At the HSE06 hybrid DFT level, V$_{O}$–Ga$_{Al}$ in alpha-Al$_2$O$_3$ (R$\bar{3}$c) (charge +1, spin 1/2, about C1 symmetry, nucleus: O with 3 Al at 1.85 to 1.98 Å and 1 Ga at 2.03 Å, 2.03 Å from the atom with the most spin) (remark: this charge is never the stable one) shows a ¹⁷O isotropic hyperfine coupling constant of -23.2 MHz, a uniaxial hyperfine constant b of the oxygen-17 nucleus (A∥ = a + 2b) of -7.54 MHz, an electric quadrupole interaction constant eQV_zz/h of O-17 of 1.99 MHz, an EFG asymmetry (V$_{xx}$ − V$_{yy}$)/V$_{zz}$ of 0.57, a ∫(ρ↑ − ρ↓) dV over the atom's Voronoi cell of 0.048 electrons and a s-orbital spin population in the atom's PAW sphere of 0.003 electrons.
At the PBEsol on HSE06 geometries level, O$_{i}$–Hf$_{Si}$ in α-quartz SiO$_2$ (charge +2, spin 1, about C1 symmetry, nucleus: O with 1 O at 1.22 Å, part of the defect and with the most spin) shows a ¹⁷O isotropic hyperfine coupling constant of -13.6 MHz, a uniaxial hyperfine constant b of the oxygen-17 nucleus (A∥ = a + 2b) of 49.7 MHz, an electric quadrupole interaction constant eQV_zz/h of O-17 of -8.94 MHz and a ∫(ρ↑ − ρ↓) dV over the atom's Voronoi cell of 1.081 electrons.